First-principles data

Q: What does r²SCAN+U give for Ni$_{2}$AgKF$_{6}$ in P4/mmm?
A: The largest atomic magnetic moment is 1.72 μ_B, the spontaneous magnetization is 0.00 T and the energy of the lowest non-ferromagnetic order relative to the ferromagnetic state is -77 meV per magnetic atom.

Task: estimate the PBE+U result for vanadium(II) oxide in Immm.
Answer: largest atomic magnetic moment 2.19 μ_B, spontaneous magnetization 0.00 T and energy of the lowest non-ferromagnetic order relative to the ferromagnetic state -280 meV per magnetic atom

Q: What does r²SCAN+U give for TiNi$_{2}$Li$_{2}$O$_{5}$ in C2/c?
A: The largest atomic magnetic moment is 1.67 μ_B, the spontaneous magnetization is 0.00 T and the energy of the lowest non-ferromagnetic order relative to the ferromagnetic state is -22 meV per magnetic atom.

Q: What does r²SCAN+U give for V$_{2}$Fe$_{3}$CoO$_{10}$ in C2?
A: The largest atomic magnetic moment is 3.96 μ_B, the spontaneous magnetization is 0.00 T and the energy of the lowest non-ferromagnetic order relative to the ferromagnetic state is -75 meV per magnetic atom.